Computed values

Li on the As site (LiAs) in Cu3AsS4 (space group #215) (substitution level 1/8) was studied in SCAN+rVV10 (remark: doubtful: it includes the strain energy of another functional's geometry), where its substitution energy E_sub equals -0.97 eV.
I on the Se site (ISe) (next to 4 Zn) in Zn2HgSeTe2 (space group #156) (substitution level 1/6) was studied in PET-OMat-S+D3(BJ) (machine-learned potential), where its substitution energy E_sub equals 0.31 eV.
Within r2SCAN+D3(BJ), Mg on the Te site (MgTe) in hexagonal gallium telluride (space group #194) (substitution level 1/16) is found to have a substitution energy E_sub of 2.51 eV.
N on the S site (NS) (site 1 of 6) in HfZrTiS6 (hafnium zirconium titanium sulfide) (space group #156) (substitution level 1/24) was studied in r2SCAN+D3(BJ) (remark: doubtful), where its substitution energy E_sub equals 1.83 eV.
Within r²SCAN, Si substituting for Al (site 1 of 2) in Sc3In2Al3N8 (space group P2/m) (1 in 6) is found to have a substitution energy E_sub of 2.71 eV.
Li on the Ta site (LiTa) in 211 MAX phase AlTa2C (substitution level 1/16) was studied in optB86b-vdW (remark: doubtful: it includes the strain energy of another functional's geometry), where its substitution energy E_sub equals 1.52 eV.
Within SevenNet-l3i5 (machine-learned potential), In on the Pd site (InPd) in PtPd3Al3Ge (platinum palladium aluminum germanide) (space group #146) (substitution level 1/12) is found to have a substitution energy E_sub of 2.30 eV.
Zn on the Al site (ZnAl) in intermetallic ZrAgAl (space group #194) (substitution level 1/12) was studied in PBEsol, where its substitution energy E_sub equals 0.32 eV.